First-principles data

crystal  space group  system  functional  remark  result
In-Zn-O in the amorphous phase (In:Zn at. ratio 1:1)  -  O atom (bonded to 2 In and 2 Zn at 1.96 to 2.23 Å), defect-free quenched configuration #7  HSE06 on r2SCAN geometries  such values missed their lab check; a learned potential made the glass  ¹⁷O QCC (C_Q) 5.02 MHz
MgO  Fm-3m  interstitial O, net spin 1 μB at charge -1 and 0 μB at charge -2  DFT (r2SCAN)  one charge is never the lowest (negative U)  mass-weighted atomic displacement between the relaxed -1 and -2 charge states 4.96 amu^½ Å; max. atomic displacement, -1/-2 0.87 Å